First-principles data

Within r²SCAN+DMFT at 600 K, paramagnetic, IrV2O6 [P321] (double counting: following, bands: r2scan, kelvin: 600) is found to have an energy gap from paramagnetic DMFT of 0.0 eV, a maximum persistent local moment μ_loc (one Cartesian component, paramagnetic DMFT) of 0.86 μB and a max. local √⟨m_z²⟩ (DMFT) of 1.60 μB.
Within r2SCAN, TaCoB(11-21) [P-62m] is found to have an E_surf of 3.1 J m⁻².
Ag2HfSiO5 [Fmmm] was studied in r2SCAN, where its volume per atom equals 13 Å³/atom.
Within r2SCAN, Co4PdZn5 [P21] is found to have a formation energy of -0.1 eV atom⁻¹.